{"formula": "alpha-cristobalite SiO2 (101) with NH2 sites at an areal density of 4.9 per nm²", "case": "reaction N-H* + AlMe2(OiPr) → N-AlMe(OiPr)* + CH4 (first ligand exchange), 1.63 nm² cell", "xc": "transition-state theory on ωB97M-V//r²SCAN+rVV10", "remark": "r2SCAN+rVV10 missed its lab check on barriers; the surface is metastable, as it has a lower form", "common logarithm of the rate constant in s⁻¹ for the adsorbed reactant to cross the barrier at 100 °C": -6.5, "common logarithm of the rate constant in s⁻¹ for the adsorbed reactant to cross the barrier at 200 °C": -2.6, "common logarithm of the rate constant in s⁻¹ for the adsorbed reactant to cross the barrier at 300 °C": -0.1, "common logarithm of the rate constant in s⁻¹ for the adsorbed reactant to cross the barrier at 400 °C": 1.7}
{"formula": "isolated Ru⁰–Os⁰ atom pair", "case": "lowest electronic state found, head-on collision, by centre-of-mass energy", "xc": "scalar-relativistic PBE0", "remark": "not checked against measurements", "classical turning point at 300 eV [Å]": 0.951, "classical turning point at 1000 eV [Å]": 0.725, "classical turning point at 3000 eV [Å]": 0.533}
{"formula": "GeO2 on Ge(110)", "case": "Ge atom (bonded to 4 O at 1.72 to 1.75 Å; 5.6 Å into the amorphous GeO2 from the interface) in a stack", "xc": "hybrid DFT (HSE06)", "remark": "one small model of the interface", "ground-state intrinsic atomic orbital (IAO) charge on the germanium atom [e]": 1.65}
{"formula": "bare amorphous InGaZnO4", "case": "O atom (bonded to H and C; donating an H bond to O) of intact adsorbed acetic acid, coverage 0.86 per nm²", "xc": "PBEsol ΔSCF on r²SCAN+rVV10 geometries", "remark": "not checked against measurements; one small patch, and a learned potential made the glass; at best metastable, as a reacted form is lower", "change in oxygen 1s binding energy from that of oxygen bonded to hydrogen and carbon in AcOH vapor [eV]": -1.57}
{"formula": "InP (F-43m) with Be replacing 3.7% of the In atoms (7.3×10²⁰ cm⁻³)", "case": "periodic array of neutral dopants, at the undoped r2SCAN+rVV10 lattice, no spin-orbit coupling", "xc": "TASK on r²SCAN geometries", "remark": "not checked against measurements", "EF depth below EV (undoped host in the RBA, same hole density p) [eV]": 0.205, "rigid-band density of states at the Fermi level of the undoped host at the same hole concentration [per eV per cm³]": 5.5e+21}
{"formula": "gas-phase dissociative ionization e⁻ + AlMe3(NHMe2) → AlMe2(NHMe2) + CH3⁺ + 2 e⁻", "xc": "CCSD(T)//ωB97X-D3(BJ)", "remark": "not checked against measurements", "0 K thermochemical threshold energy [eV]": 13.48}
{"formula": "O-covered Mo(110) (0.50 ML, threefold sites, 2×1)", "case": "surface Mo atom (bonded to 2 O and 10 Mo, and to F of the adsorbate; 1.1 Å below the adsorbate-free surface's top heavy atom) beside reacted SiF4 (split into F3Si (on O) and F (on Mo)), coverage 0.89 per nm²", "xc": "r²SCAN ΔSCF on r²SCAN+rVV10 geometries", "remark": "its lab check passed, but had no case like this; other products may be lower", "Mo 3d5/2 XPS peak position on a Fermi-referenced binding-energy scale calibrated with one measured line [eV]": 228.36, "Mo 3d5/2 binding energy shift relative to the substrate peak [eV]": 0.47, "initial-state Mo 3d5/2 chemical shift referenced to the substrate signal [eV]": 0.59, "relaxation contribution to the Mo 3d5/2 chemical shift with respect to the substrate peak [eV]": -0.12}
{"formula": "isolated Y⁰–Ta⁰ atom pair", "case": "lowest electronic state found, head-on collision, by centre-of-mass energy", "xc": "scalar-relativistic LDA", "remark": "not checked against measurements", "classical turning point at 300 eV [Å]": 0.933, "classical turning point at 1000 eV [Å]": 0.694, "classical turning point at 3000 eV [Å]": 0.513}
{"formula": "elementary step cyclo[C(CH2CH3)(SiCl2)CHCHCHCH]* → cyclo[C(CH2CH3)(SiCl)CHCHCHCH]* + Cl* over Si-terminated IrSi(011) (lattice parameters b < a < c)", "xc": "optB88-vdW//rev-vdW-DF2", "remark": "the same calculation in rev-vdW-DF2 missed its lab check", "ETS − EIS, with the adsorbed reactant as initial state [eV]": 0.45}
{"formula": "an adlayer of SiH on Cu(111)", "case": "0.9 nm² cell", "xc": "rev-vdW-DF2", "remark": "at best metastable in rev-vdW-DF2", "work function Φ at 14.4 nm⁻² [eV]": 4.52, "q_Bader per adsorbate (average, 14.4 nm⁻²) [e]": 0.06}
{"formula": "gas-phase negative ion formation via e⁻ + FeCl(CO) → Fe(CO) + Cl⁻", "xc": "ωB97M-V//ωB97X-D3(BJ)", "remark": "not checked against measurements; a ground state's spin is unsure", "0 K thermochemical threshold energy [eV]": 1.40}
{"formula": "NH adsorbed on Ru(0001), with a full layer of H in fcc hollows", "case": "coverage 0.99 per nm², intact", "xc": "vdW-DF2", "remark": "at best metastable, as a reacted form is lower in r2SCAN+rVV10; a bond of the surface opens", "shortest adsorbate–surface N–Ru distance [Å]": 2.05}
{"formula": "the Al vacancy on Al-terminated A15 Mo3Al(210)", "case": "ideal cut, lowest-energy termination", "xc": "DFT-PBEsol", "remark": "not checked against measurements; this ideal face wouldn't be stable in equilibrium", "ΔEf^eff vs. stoichiometric bulk at 300 °C [eV]": 1.20}
{"formula": "amorphous In-Ga-Zn oxide (In:Ga:Zn = 4:2:3)", "case": "In atom (bonded to 6 O; 3.00 Å from the defect) at interstitial H (charge -1; as a hydroxyl; nearest metals In at 2.3 Å, Zn at 2.5 Å, In at 2.6 Å, Zn at 2.8 Å and In at 2.9 Å)", "xc": "HSE06 on r²SCAN geometries", "remark": "such values missed their lab check, which had only other elements; a learned potential made the glass; metals trap two of the electrons, and in HSE06 such forms are almost never as stable as charge +1; includes a lasting rearrangement of the glass; the sign means little, as η is near 1", "¹¹⁵In quadrupolar coupling constant C_Q [MHz]": 175}
{"formula": "BCl3 adsorbed on monolayer WSe2 (freestanding)", "case": "coverage 0.66 per nm², intact", "xc": "HSE06-D3//r²SCAN+rVV10", "remark": "not checked against measurements", "E_ads (negative for stable adsorption) [eV]": -0.59}
{"formula": "the gas-phase dissociation VS → V + S", "xc": "r²SCAN-D4//ωB97X-D3(BJ)", "remark": "not checked against measurements; a ground state's spin is unsure", "BDE at 0 K [eV]": 5.15}
{"formula": "the fcc Ir(111) / one sheet of 2H-MoS2 / fcc Ir(111) junction", "case": "listed from the bottom up, matched at 4:3:4 surface cells, strained by up to 0.7%, each crystal's close-packed rows turned from the last one's by 30° then 30°, the two leads aligned, taking the sheet's zigzag rows", "xc": "rev-vdW-DF2", "remark": "the same calculation in r2SCAN missed its lab check; an idealized interface", "work of adhesion (between the 2H-MoS2 and the upper Ir) [J/m²]": 1.31}
{"formula": "Ag_4/MgO(100) (clean surface)", "case": "lowest form found, unreacted with the surface", "xc": "DFT-PBEsol", "remark": "the same calculation in r2SCAN+rVV10 missed its lab check", "average adatom–adatom binding energy per atom of the cluster, isolated-adatom reference (positive = attractive) [eV]": 1.08, "dissociation energy for loss of one atom as an isolated adatom [eV]": 1.74, "formation energy per atom with respect to bulk metal [eV]": 1.38, "energy released per atom on forming the adsorbed cluster from free gas-phase atoms (positive if exothermic) [eV]": 1.71, "splitting energy into 2-atom + 2-atom adsorbed clusters [eV]": 0.98}
{"formula": "ordered Hf0.5Zr0.5O2", "sg": "No. 7", "case": "strontium atom occupying a hafnium lattice site, an ordered alloy, in its lowest form at each charge", "xc": "DFT (r2SCAN)", "remark": "not checked against measurements", "lowest principal value of the force dipole tensor at defect charge q = -2, Fermi level at the top of the valence band (positive when it dilates the crystal) [eV]": 14.4, "middle eigenvalue of the elastic dipole tensor, charge state -2, EF at the valence band maximum (positive for lattice expansion) [eV]": 20.9, "P_max(q = -2, EF = E_VBM), largest eigenvalue of the elastic dipole tensor (positive = expansion) [eV]": 26.5}
{"formula": "an O vacancy near the interface of amorphous Al2O3 on amorphous In3GaZn2O8", "case": "5.1 Å into the amorphous Al2O3 from interface 2, total charge +2, reaction: H in the O vacancy + H on a nearby anion → the vacancy + H2", "xc": "hybrid DFT (HSE06)", "remark": "one path at one site in one model; the H2 is bound to the site; an end point may not be fully relaxed; not checked against measurements", "Ea (forward) [eV]": 1.01, "reverse reaction barrier [eV]": 0.07, "total-energy change from initial to final state [eV]": 0.94}
{"formula": "initially bare monoclinic HfO2(-111), after replacing 6.9 O per nm² by S", "case": "1.31 nm² cell", "xc": "RPBE//r²SCAN+rVV10", "remark": "a rebuilt layer, which a real surface needn't reach", "change in vacuum level on surface modification, aligned to the potential in the slab interior [eV]": 1.01}
{"formula": "one Cr atom on free-standing pristine monolayer GaS", "case": "at the transition state for passing through", "xc": "r²SCAN+rVV10", "energy penalty for distorting the sheet [eV]": 2.74}
{"formula": "the aqueous cleavage of the Ge-Sn bond of GeH3-SnH3 (a cluster model of GeSn) by F⁻", "case": "3 further explicit waters, etchant at 1 mol/L, direct path with no adduct", "xc": "DLPNO-CCSD(T)/CBS//B3LYP-D4 plus ωB97M-V/SMD solvation", "remark": "this method missed its lab check", "Gibbs energy of activation at 25 °C taken as the largest increase from the reactants or any preceding minimum [kJ mol⁻¹]": 161.1, "log10 of the per-bond transition state theory rate in s⁻¹ at 25 °C in 1 M etchant": -15.4}
{"formula": "CH3CH2CH2CH3 adsorbed on Al/Sc-terminated Al3Sc(111)", "xc": "detailed balance with unit sticking on optB88-vdW//rev-vdW-DF2", "remark": "the same calculation in rev-vdW-DF2 missed its lab check on binding energies", "log10(kd/s⁻¹) for desorption at 200 °C": 10.8, "log10(kd/s⁻¹) for desorption at 300 °C": 11.6, "log10(kd/s⁻¹) for desorption at 400 °C": 12.1}